Computed values

Crystal, Symmetry, Theory, Result
Ba₂CoZnN₂, "Pmmm, orthorhombic", GGA-PBEsol, magnetic moment per atom 0.0 Bohr magnetons per atom
BaTiP₂, "R3̄m, rhombohedral", HSE, compression modulus 76 GPa